WC-type molybdenum phosphide (uniaxially strained by +2.4% along [1-100], zero transverse strain) was studied in rVV10, where its density of states within about 0.2 eV of the Fermi level equals 0.465 states/eV per atom, its mean Fermi velocity equals 5.389 10⁵ m/s, its energy relative to the unstrained cell equals 8.218 meV/atom and its uniaxial stress, positive in tension equals 7.218 GPa.
SrMg2Zn2 (C2/m) was studied in HSE06, where its density of states within about 0.2 eV of the Fermi level equals 0.547 states/eV per atom.
MgHfAu4Zn2 (P4/mmm) was studied in r2SCAN+SOC, where its density of states within about 0.2 eV of the Fermi level equals 0.355 states/eV per atom.
Ir5Si (Cmmm) was studied in PBEsol, where its density of states within about 0.2 eV of the Fermi level equals 0.820 states/eV per atom, its shear modulus (Hill average) equals 147.4 GPa, its Young's modulus (Hill average) equals 387.4 GPa, its Poisson's ratio (Hill average) equals 0.314, its longitudinal speed of sound in a polycrystal equals 5.233 km/s and its transverse speed of sound in a polycrystal equals 2.723 km/s.
tetragonal zirconium monosulfide (P4/nmm, No. 129) was studied in HSE06, where its density of states within about 0.2 eV of the Fermi level equals 0.558 states/eV per atom.
monoclinic HgMn2MgTe4 (Pm, No. 6) was studied in PBEsol (remark: not the ground state), where its density of states within about 0.2 eV of the Fermi level equals 0.080 states/eV per atom, its spin polarisation near the Fermi level equals 2.14 % and its largest spin moment on one atom equals 4.378 μB.
Within BEEF-vdW, CaMgGa3 (I-4m2) is found to have a density of states within about 0.2 eV of the Fermi level of 0.251 states/eV per atom.
PdTe2 (P-3m1) (-2.25% uniaxial strain along [0001], other dimensions held) was studied in LDA (VWN), where its density of states within about 0.2 eV of the Fermi level equals 0.493 states/eV per atom and its mean Fermi velocity equals 6.481 10⁵ m/s.
Within vdW-DF-cx+SOC, tetragonal RhFe2Mn (I4/mmm, No. 139) is found to have a density of states within about 0.2 eV of the Fermi level of 1.556 states/eV per atom, a largest spin moment on one atom of 0.985 μB and a largest orbital moment on one atom, in size of 0.036 μB.
Within LDA, tetragonal Ag5MgSr (I-4m2, No. 119) is found to have a density of states within about 0.2 eV of the Fermi level of 0.388 states/eV per atom.
Within LDA, hexagonal scandium antimonide (P63/mmc, No. 194) (under 1 GPa) is found to have a density of states within about 0.2 eV of the Fermi level of 0.251 states/eV per atom and a mean Fermi velocity of 5.170 10⁵ m/s.
trigonal Al3Ni2Ru (P-3m1, No. 164) was studied in PBEsol, where its density of states within about 0.2 eV of the Fermi level equals 0.518 states/eV per atom, its elastic constant C11 equals 314.2 GPa, its elastic constant C12 equals 138.1 GPa, its elastic constant C13 equals 104.5 GPa, its elastic constant C33 equals 357.2 GPa and its elastic constant C44 equals 31.31 GPa.
Within r2SCAN, orthorhombic AlAuInCa (Cmc21, No. 36) is found to have a density of states within about 0.2 eV of the Fermi level of 0.317 states/eV per atom.
Within r2SCAN, HfNb5Pd2 (Immm) (-1% biaxial strain in the (100) plane) is found to have a density of states within about 0.2 eV of the Fermi level of 0.977 states/eV per atom, an energy relative to the unstrained cell of 1.136 meV/atom and a mean in-plane stress, positive in tension of -1.266 GPa.
Within PBEsol, cubic AuCrZr2 (Fm-3m, No. 225) (constrained to the Zr2MoAu lattice) is found to have a density of states within about 0.2 eV of the Fermi level of 1.054 states/eV per atom, a mean Fermi velocity of 2.775 10⁵ m/s and a largest spin moment on one atom of 0.000 μB.
Within PBEsol, CrB-type AlHf (Cmcm, No. 63) is found to have a density of states within about 0.2 eV of the Fermi level of 0.574 states/eV per atom, a mean Fermi velocity of 4.683 10⁵ m/s, a Drude plasma energy (mean over directions) of 4.592 eV and a resistivity times mean free path, ρλ (mean over directions) of 12.89 10⁻¹⁶ Ω m².
Within HSE06+D3(BJ), monoclinic ReW2S5Te (Cm, No. 8) is found to have a density of states within about 0.2 eV of the Fermi level of 0.237 states/eV per atom.
trigonal TiWNb2C4 (P3m1, No. 156) was studied in r2SCAN, where its density of states within about 0.2 eV of the Fermi level equals 0.526 states/eV per atom.
orthorhombic Ag3Sb (Pmmn, No. 59) ((010)-plane biaxial strain: +2.25%, cell clamped out of plane) was studied in HISS+SOC, where its density of states within about 0.2 eV of the Fermi level equals 0.115 states/eV per atom, its energy relative to the unstrained cell equals 9.723 meV/atom and its mean in-plane stress, positive in tension equals 3.300 GPa.
Within HLE17, tetragonal PdPtFe2 (P4/mmm, No. 123) is found to have a density of states within about 0.2 eV of the Fermi level of 0.774 states/eV per atom, a mean Fermi velocity of 3.950 10⁵ m/s, a spin polarisation near the Fermi level of -72.79 % and a largest spin moment on one atom of 3.145 μB.
Within HISS, tetragonal PdRu5Si4 (P4/mmm, No. 123) (constrained to the Ru5GeSi4 lattice) is found to have a density of states within about 0.2 eV of the Fermi level of 0.415 states/eV per atom.
Within HSE06, cubic IrMoNbZr (F-43m, No. 216) is found to have a density of states within about 0.2 eV of the Fermi level of 0.284 states/eV per atom, a mean Fermi velocity of 4.174 10⁵ m/s, a shear modulus (Hill average) of 111.7 GPa, a Young's modulus (Hill average) of 288.4 GPa, an elastic constant C11 of 445.0 GPa and an elastic constant C12 of 122.8 GPa.
Within r2SCAN, cubic ZnW3 (Pm-3n, No. 223) is found to have a density of states within about 0.2 eV of the Fermi level of 0.367 states/eV per atom.
Ag5In (P-6m2) was studied in LDA, where its density of states within about 0.2 eV of the Fermi level equals 0.263 states/eV per atom.
Within r2SCAN, monoclinic Nb5TiN3 (Cm, No. 8) is found to have a density of states within about 0.2 eV of the Fermi level of 0.326 states/eV per atom.
trigonal ReSnS3Se (P3m1, No. 156) was studied in r2SCAN+D3(BJ), where its density of states within about 0.2 eV of the Fermi level equals 0.370 states/eV per atom.
Within rVV10, rhombohedral Sc2N (R-3m, No. 166) is found to have a density of states within about 0.2 eV of the Fermi level of 0.849 states/eV per atom, a shear modulus (Hill average) of 48.14 GPa, a Young's modulus (Hill average) of 124.7 GPa, an elastic constant C11 of 231.6 GPa, an elastic constant C12 of 64.31 GPa and an elastic constant C13 of 33.08 GPa.
cubic LaC (I-43m, No. 217) was studied in r2SCAN+D4, where its density of states within about 0.2 eV of the Fermi level equals 0.996 states/eV per atom.
Within AM05, hexagonal Zn3LaMg2 (P6/mmm, No. 191) is found to have a density of states within about 0.2 eV of the Fermi level of 0.456 states/eV per atom.
Within vdW-DF-C09, cubic tricopper silicide (Pm-3m, No. 221) is found to have a density of states within about 0.2 eV of the Fermi level of 0.287 states/eV per atom and a mean Fermi velocity of 9.815 10⁵ m/s.
cubic MgCa3O (Pm-3m, No. 221) was studied in r2SCAN+D3(BJ), where its density of states within about 0.2 eV of the Fermi level equals 0.512 states/eV per atom.
Within HISS, TiSi2Se6 (P-31m) is found to have a density of states within about 0.2 eV of the Fermi level of 0.077 states/eV per atom, a shear modulus (Hill average) of 54.52 GPa, a Young's modulus (Hill average) of 137.7 GPa, an elastic constant C11 of 175.6 GPa, an elastic constant C12 of 68.91 GPa and an elastic constant C13 of 61.11 GPa.